We ran ωB97M-V/SMD//B3LYP-D4 on the second transition state in the aqueous cleavage of the Ge-N bond of GeF3-NHGe(OH)3 (a cluster model of the oxidised surface of a nitride of Ge) by F⁻ (3 further explicit waters, etchant at 1 mol/L, associative path; at this point: Ge-O forms) and found that its bond order (Wiberg) of the Ge–N linkage to the departing fragment is 0.81, its q$_{IAO}$(central Ge) is 1.84 e, its intrinsic atomic orbital (IAO) charge of the departing nitrogen is -1.09 e and its Ge-O WBO (bond being formed) is 0.07.